| compound | symmetry | case | theory | remark | result |
|---|---|---|---|---|---|
| gas-phase dissociation BH2(NHMe) → BH(NHMe) + H | - | - | r²SCAN-D4//ωB97X-D3(BJ) | not checked against measurements | BDE at 0 K 4.29 eV |
| substitutional Ta at the Co site 0.1 Å below the Co/Si-terminated CoSi(100) surface | - | - | BEEF-vdW on rescaled rev-vdW-DF2 geometries | the same calculation in rev-vdW-DF2 missed its lab check on pure metals | E_segr from a like site at 4.3 Å depth to this site (negative if exothermic) -0.99 eV |
| Si(100)-(2×1), with one H on each dimer atom | - | C atom (in C7H7O; bonded to H and 2 C; one of 5 alike) of reacted benzaldehyde (turned into C7H7O (with H from the slab, on Si)), coverage 0.85 per nm² | HSE06 ΔSCF on r²SCAN+rVV10 geometries | not checked against measurements; other products may be lower | core-level C 1s binding-energy shift (relative to C bonded to H and 2 C in gaseous benzaldehyde, 1.39 and 1.39 Å from its heavy neighbours) -1.71 eV |
| Fe–Ag pair (neutral atoms, isolated) | - | lowest-energy spin-unrestricted solution found | scalar-relativistic r²SCAN | - | twice the total spin projection (2S_z) at 0.8 Å 3; twice the total spin projection (2S_z) at 0.9 Å 3; twice the total spin projection (2S_z) at 1 Å 3; twice the total spin projection (2S_z) at 1.1 Å 3; twice the total spin projection (2S_z) at 1.2 Å 3; twice the total spin projection (2S_z) at 1.3 Å 3 |
| (0001) facet of LaF₃ | - | ligand transfer F* + SiCl2(CH3)2 → Cl* + SiFCl(CH3)2, which hands Cl to a top La atom (originally bonded to 9 F), 1.33 nm² slab cell | transition-state theory on r²SCAN+rVV10 | this method missed its lab check on barriers; other bonds change too | lg(r/s⁻¹) per free surface site at 150 °C, starting from the gas at a pressure of 1 Torr 0.5; lg(r/s⁻¹) per free surface site at 250 °C, starting from the gas at a pressure of 1 Torr 0.5; lg(r/s⁻¹) per free surface site at 350 °C, starting from the gas at a pressure of 1 Torr 0.6; log10 of the rate constant (s⁻¹) from the adsorbed state at 150 °C 4.8; log10 of the rate constant (s⁻¹) from the adsorbed state at 250 °C 6.3; log10 of the rate constant (s⁻¹) from the adsorbed state at 350 °C 7.2 |
| a stack of MoS2, MoS2 and WS2 (bottom to top) in AbA BaB AcA stacking | - | sites lettered from the bottom, anions in capitals, strained to a common lattice | r²SCAN+rVV10 | not checked against measurements | separation of the closest atomic planes of layers 1 and 2 (numbered bottom to top) 3.120 Å; separation of the closest atomic planes of layers 2 and 3 (numbered bottom to top) 3.119 Å |
| Pt substituting for one Mo atom 4.0 Å beneath the stepped Mo(321) surface | - | - | r²SCAN+rVV10 on rescaled rev-vdW-DF2 geometries | the same calculation in rev-vdW-DF2 missed its lab check on pure metals | reaction energy ΔE for host + Pt(s) → Pt-substituted host + Mo(s) 0.30 eV |
| amorphous SiO₂ with 4.1 OH/nm² | - | band of the torsion of OH bonded to Si (one mode per cell) at the reacting site after the step O-H* + O-Hf(C5H5)(NMe2)2* → (O)2Hf(C5H5)(NMe2)* + HNMe2 (earlier: HfCp(NMe2)3 binds at O-H and loses NMe2 as HNMe2), 1.5 nm² per periodic cell | PBEsol | such values missed their lab check in r2SCAN+rVV10; one small patch, and a learned potential made the glass; the product may have lower forms | vibrational frequency in the harmonic approximation 854 cm⁻¹ |
| hexagonal Mo1 P1 | P6̄m2, #187 | freestanding 3.02-nm-thick (0001)-oriented thin film, 19-layer slab, Mo-terminated on both sides | PBEsol on rescaled r²SCAN geometries | not checked against measurements | E − E_bulk per atom (0 K, μ of excess atoms set to that of metallic Mo) 0.205 eV/atom; excess energy normalised by nominal surface area (T = 0 K, extra atoms referred to molybdenum metal) 3.49 J/m^2 |
| Y-doped layered hexagonal Al₀.₆₇Sc₀.₃₃N (2.08% of cation sites, layers held flat) | - | stress-free, Al₃₁Sc₁₆YN₄₈ SQS supercell, one configuration | HSE06 on r²SCAN+rVV10 geometries | this method missed its lab check | calculated electronic band gap (counting any defect levels) 2.58 eV |
| P in place of one Co atom in the top plane of the ferromagnetic Co(0001) surface | - | - | r²SCAN+rVV10 on rescaled rev-vdW-DF2 geometries | the same calculation in rev-vdW-DF2 missed its lab check on pure metals | substitutional formation energy E_f (μ_P from gaseous PH₃ minus 3/2 H₂, μ_Co from ferromagnetic solid Co) -1.81 eV; E_segr from a like site at 4.0 Å depth to this site (negative if exothermic) -1.20 eV |
| amorphous In-Ga-Zn oxide (In:Ga:Zn = 1:3:2) | - | O atom (bonded to 1 Ga and 2 Zn; 3.18 Å from the defect) at an O vacancy holding one H (charge -1; as H on metal; the missing O was bonded to 3 Ga; nearest metals Ga at 1.4 Å, In at 2.1 Å, Zn at 2.4 Å, Ga at 3.3 Å and Ga at 3.4 Å) | HSE06 on r²SCAN geometries | such values missed their lab check; a learned potential made the glass; metals trap two of the electrons, and in HSE06 such forms are almost never as stable as charge +1 | ¹⁷O quadrupole coupling C_Q (eQV_zz/h) 5.93 MHz |
| one Ir atom on free-standing graphene with a divacancy whose 4 rim atoms each carry one H | - | - | rev-vdW-DF2 on r²SCAN+rVV10 geometries | not checked against measurements; leaving the opening costs more; a lower state that displaces an atom of the sheet isn't counted | cross-layer diffusion barrier from the global-minimum site 1.74 eV |
| 90° H-T (head-to-tail) DW with wall plane (011) in ZrO₂ (Pca2_1, No. 29) | - | a twin that exchanges b and c, by the operation (a,c,-b) | r²SCAN | not checked against measurements | domain wall formation energy per unit area 524.2 mJ/m²; energy barrier for collective wall migration by one step (O remains in its cation tetrahedron) 95.2 mJ/m²; cross-wall polarization change (O staying in its cation tetrahedron) 73.1 μC/cm² |
| freestanding HfO₂ membrane with (111) faces and 3 cation layers, derived from the monoclinic P21/c polymorph | - | lattice relaxed parallel to the surface, original as-cut areas, both faces bare | HSE06 on r²SCAN+rVV10 geometries | this method missed its lab check; the k-mesh can miss a band edge | bulk-referenced ionization potential (average of the two surfaces) 8.07 eV |
| gaseous MoF4⁻ | - | quartet, anion of: molybdenum tetrafluoride | PBE0-D3(BJ)//ωB97X-D3(BJ) | the doublet is spin-contaminated, so the true gap may differ much | ΔE_elec (doublet − quartet) 0.52 eV |
| gas-phase reaction AuMe(PF3) → AuMe + PF3 | - | - | a collision-limit estimate on ωB97M(2)//PBE0-D3(BJ) | not checked against measurements | upper-bound log10 k(p→∞) at 200 °C, with k in s⁻¹ 1.7; upper-bound log10 k(p→∞) at 300 °C, with k in s⁻¹ 4.5; upper-bound log10 k(p→∞) at 400 °C, with k in s⁻¹ 6.5 |
| zinc blende GaAs | - | arsenic-site vacancy (V_As), net magnetization 0 μB (q = +1), 1 μB (q = 0) | DD-r²SCAN | one charge is never the lowest (negative U); such values missed their lab check | Franck–Condon energy EFC in final charge state +1, from the ground-state geometry of initial charge state 0 0.39 eV; Huang–Rhys factor for lattice relaxation after the charge-state change 0 → +1, evaluated in charge state +1 32; effective phonon frequency ħΩ for charge state +1 in the +1/0 configuration coordinate diagram 12 meV; Franck–Condon energy EFC in final charge state 0, from the ground-state geometry of initial charge state +1 0.48 eV; Huang–Rhys factor for lattice relaxation after the charge-state change +1 → 0, evaluated in charge state 0 38; effective phonon frequency ħΩ for charge state 0 in the +1/0 configuration coordinate diagram 13 meV |
| the gas-phase dissociative electron attachment e⁻ + RuMe4 → RuMe3 + CH3⁻ | - | - | ωB97M-V//ωB97X-D3(BJ) | not checked against measurements | Eth (thermochemical, 0 K) 2.51 eV |
| gaseous CF2BrI | - | name: bromodifluoroiodomethane | binary-encounter-Bethe (BEB) theory on Hartree-Fock orbitals with an ωB97M-V threshold | not checked against measurements | total electron-impact ionization cross section at the peak 11.4 Å²; electron impact energy at maximum σ_ion 74 eV |
| tetragonal (P42/nmc) ZrO2 with Sn on 3.12% of the cation sites and uncompensated vacancies on 3.12% of the O sites | - | stress-free, one quasi-random Zr31SnO62 cell | HSE06 | not checked against measurements | average high-frequency dielectric constant ε∞ 5.03 |
| Mo_6 cluster on monolayer MoTe₂ | - | lowest-energy structure found, unreacted with the surface | rev-vdW-DF2 | the same calculation in r2SCAN+rVV10 missed its lab check; rests on an intact structure that is metastable against reacting with the surface | formation energy per atom with respect to bulk metal 2.60 eV; binding energy per atom relative to free atoms (positive = bound) 4.16 eV; energy cost of dividing into two surface-bound clusters with 4 and 2 atoms 4.49 eV; energy cost of dividing into two surface-bound clusters with 3 and 3 atoms 5.24 eV |
| the reaction N(CH3)2* → CH3NCH2* + H* on Al/Sc-terminated Al3Sc(111) | - | - | RPBE//rev-vdW-DF2 | - | forward activation barrier from the adsorbed reactant 0.92 eV |
| bare W(110) | - | bis(ethylcyclopentadienyl)ruthenium adsorbed on a full inhibitor layer of aniline (bound by aniline → C6H6N* + ½ H2; 2.0 per nm²), 1.48 nm² cell | optB88-vdW//r²SCAN+rVV10 | not checked against measurements | molecular adsorption energy, E(surface + molecule) − E(surface) − E(molecule) -1.21 eV |